* hydroxylated α-cristobalite SiO2(101) (single silanols, 4.9 OH/nm²), N atom (in C4H14N3Sn; bonded to 2 H and Sn; accepting an H bond from O) of the adsorbed product of the step O-Sn(NMe2)3* + NH3 → O-Sn(NH2)(NMe2)2* + HNMe2 (earlier: Sn(NMe2)4 binds at O-H and loses NMe2 as HNMe2), surface coverage 0.61 nm⁻²: r2SCAN ΔSCF on r2SCAN+rVV10 geometries (remark: not checked against measurements; the product may have lower forms) N 1s binding energy shift relative to N bonded to 3 H in gas-phase NH3 -0.81 eV, initial-state N 1s chemical shift referenced to N bonded to 3 H atoms in the free NH3 molecule 1.54 eV, N 1s final-state shift (screening part only) vs. N bonded to 3 H in NH3(g) -2.35 eV
* β-Si3N4 (P63/m, No. 176), atom: N with 3 Si at 1.73 Å: r2SCAN ΔSCF (remark: such values missed their lab check) N 1s XPS chemical shift vs. the mean of all nitrogen sites in the defect-free crystal -0.30 eV
* hydroxylated monoclinic HfO2(-111) surface (2.3 terminal OH/nm², 2.3 bridging OH/nm²), N atom (in C10H24MoN3; bonded to 2 C and Mo, and to Hf of the surface) of the adsorbed product of the step O-H* + Mo(NtBu)2(NMe2)2 → O-Mo(NtBu)2(NMe2)* + HNMe2, surface coverage 0.76 nm⁻²: HSE06 ΔSCF on r2SCAN+rVV10 geometries (remark: not checked against measurements; the product may have lower forms) core-level N 1s binding-energy shift (relative to N bonded to 2 C and Mo in gaseous Mo(NtBu)2(NMe2)2) 0.29 eV
* BN (F-43m), Si on B's site, charge -1, atom: N with 3 B at 1.51 to 1.57 Å and 1 Si at 1.69 Å, 1.7 Å from the defect: r2SCAN ΔSCF (remark: such values missed their lab check) N 1s core-level shift relative to the perfect crystal -0.76 eV, N 1s initial-state CLS vs. defect-free bulk -0.72 eV, final-state contribution to the N 1s core-level shift relative to the perfect crystal -0.04 eV
* uncovered (0001) face of ruthenium, N atom (bonded to N) of intact adsorbed N2, surface coverage 0.99 nm⁻²: r2SCAN ΔSCF on r2SCAN+rVV10 geometries (remark: not checked against measurements) N 1s core-level shift vs. N-bonded N in gaseous N2 (adsorbate-free surface work function added to the binding energy) -6.17 eV, N 1s XPS shift, initial-state part (ref. N bonded to N in N2 gas, Φ of adsorbate-free surface added) -0.02 eV, core-hole screening component of the N 1s XPS shift relative to N-bonded N in gaseous N2 after adding the work function of the surface without the adsorbate -6.15 eV
* hydroxylated α-Al2O3(0001) slab carrying 15.3 bridging OH groups per square nanometer of surface, N atom (in NH2; bonded to 2 H, and to O of the surface; accepting an H bond from O) of reacted NH (turned into NH2 (with H from the slab, on O)), surface coverage 0.73 nm⁻²: HSE06 ΔSCF on r2SCAN+rVV10 geometries (remark: not checked against measurements; other products may be lower) N 1s binding energy shift relative to N bonded to 3 H in gas-phase NH3 -0.94 eV
* wurtzite AlN (P63mc), vacancy of Al next to a vacancy of N, charge 0, atom: N with 3 Al at 1.78 to 1.80 Å, 2.1 Å from the defect: HSE06 ΔSCF on r2SCAN geometries (remark: such values missed their lab check) N 1s core-level shift relative to the perfect crystal -1.94 eV
* Si(100)-(2×1), with one H on each dimer atom, N atom (in C3H8N; bonded to 2 C, and to Si of the surface) of the adsorbed product of the step Si-H* + Hf(NEtMe)4 → Si-NEtMe* + HfH(NEtMe)3, coverage 0.85 per nm²: PBEsol ΔSCF on r2SCAN+rVV10 geometries (remark: not checked against measurements; the product may have lower forms) XPS chemical shift of N 1s referenced to N bonded to 2 C and one Hf in TEMAHf vapor -0.12 eV
* sinoite (Si2N2O), Al_Si, charge -1, atom: N with 2 Si at 1.68 Å and 1 Al at 1.83 Å, 1.8 Å from the defect: HSE06 ΔSCF on r2SCAN geometries (remark: such values missed their lab check) N 1s core-level shift relative to the perfect crystal -1.61 eV